Simulation summary

Crystal & Case & Functional & Remark & Result \\
\hline
reaction MoHCp(CO)3* → MoH(cyclo[CCHCHCHCH])(CO)3* + H* on Mo(110) & - & harmonic transition-state theory on rev-vdW-DF2 & this method missed its lab check on barriers; a much lower path may exist; it probably has a faster way to split & log10(k$_{f}$/s⁻¹) at 200 °C -2.4; log10(k$_{f}$/s⁻¹) at 300 °C 0.5; log10(k$_{f}$/s⁻¹) at 400 °C 2.5; log10 of the site-normalized backward rate constant in s⁻¹ at unit coverages, 300 °C -2.8; log10 of the probability of reaction per surface impingement from the gas at 300 °C 0.0 \\
dissociation of SiHN(C(CH$_{3}$)(NCH$_{3}$))(CH$_{3}$)* into Me-amd* and SiH* on Ru(10$\bar{1}$5) & Me-amd: N,N'-dimethylacetamidinate & harmonic transition-state theory on r2SCAN+rVV10//rev-vdW-DF2 & the same calculation in rev-vdW-DF2 missed its lab check on barriers; a lower path, on which other bonds change too, may exist & log10(k$_{f}$/s⁻¹) at 200 °C 3.2; log10(k$_{f}$/s⁻¹) at 300 °C 5.0; log10(k$_{f}$/s⁻¹) at 400 °C 6.3; log10 of the site-normalized backward rate constant in s⁻¹ at unit coverages, 300 °C -2.9 \\